First-principles data

ZrHfSe2Te2 (space group P2/m); r2SCAN+D3(BJ)-ATM+SOC; average DOS within approximately ±0.2 eV of the Fermi level 0.153 states/eV per atom
Mo3Ta3N4 (space group P4mm); DFT-PBEsol; average DOS within approximately ±0.2 eV of the Fermi level 0.331 states/eV per atom
Zr2HfS2Se2Te2 (space group C2), Ti at the Zr position (site 1 of 2), substituted fraction x = 1/6; r2SCAN+D3(BJ); substitutional energy 0.97 eV
PtFeSr2O6 (space group P4/mmm); DFT-PBE; average DOS within approximately ±0.4 eV of the Fermi level 0.413 states/eV per atom; spin polarisation near the Fermi level -20.53 %; largest single-site spin moment (m_max) 2.982 μ_B
niobium pentoxide(010) (space group Pmmn), 12.9-Å-thick slab; BLYP (remark: doubtful: it includes the strain energy of another functional's geometry); surface energy per unit area 0.30 J m-2
Na3AsSe3 (space group P213); DFT-PBEsol; calculated largest gap near EF 1.984 eV; calculated HOMO-LUMO energy gap ΔEHL 1.984 eV
alpha-LiH2N (space group I-4), neutral H vacancy defect (site 1 of 2), cell size N_atoms = 64; HSE03 (remark: doubtful); calculated largest gap near EF 2.463 eV
lanthanum dicarbide, thin film exposing the (110) face, thickness: approx. 14 Å; DFT-r2SCAN; average DOS within approximately ±0.2 eV of the Fermi level 0.310 states/eV per atom
Pd (space group Fm-3m), (111) surface, 17.9 Å film; PW91; average DOS within approximately ±0.2 eV of the Fermi level 2.114 states/eV per atom
SnTaSe4 (space group P-3m1); PBE+D3(BJ); average DOS within approximately ±0.4 eV of the Fermi level 0.314 states/eV per atom
TiMg2GeO6 (space group R3), Cu at the Mg position (site 1 of 2), substituted fraction x = 1/8; DFT-PBE; substitutional energy 5.21 eV
NbTiSi4(110) (space group F222), 4.2-Å-thick slab; DFT-PBE; workfunction 4.09 eV
NbTi2HfN4 (space group Pmm2), neutral Ti vacancy defect (site 2 of 2), cell size N_atoms = 32; DFT-PBE; avg. 1NN radial relaxation around the defect (+ outward, − inward) 0.048 Å; displacement d_max of the most displaced host atom 0.127 Å
RbCsH2 (space group R-3m); PBE+D4; calculated minimum direct energy gap 2.449 eV
orthorhombic barium cerate(001) (space group Pnma), 6.2-Å-thick slab; DFT-PBEsol; calculated minimum direct energy gap 2.131 eV [measured: bulk BaCeO3 (Pnma): optical gap = 3.1 eV (powder, onset of absorption edge, air-annealed, optical transmission)]
Sn3GeF8 (space group C2); DFT-PBE (remark: doubtful: it includes the strain energy of another functional's geometry); enthalpy of mixing ΔH_mix from the P41212 end members SnF2 and GeF2 -0.777 meV per atom